Simulation summary

At the r²SCAN level, tetragonal Ti2Mo (#139) (remark: the magnetic order is undecided) shows a net magnetic moment of 0.3 μB per atom.

According to PBEsol, tetragonal Li2Ti3Ag5 (#129) has a volume of 17 Å³ per atom.

According to PBE, orthorhombic SrMgAu (#62) has a shear modulus of 16 GPa and a Young's modulus of 43 GPa.

At the PBE level, NaMnVF6 (P-31c) shows a largest atomic moment of 4.23 μB and a magnetisation of 0.30 T.